Simulation summary

Task: estimate the PBE+D3(BJ) result for Mo₃ReS₈ [#25] (-2% biaxial strain in the (010) plane).
Answer: average volume per atom 16.6 Å³/atom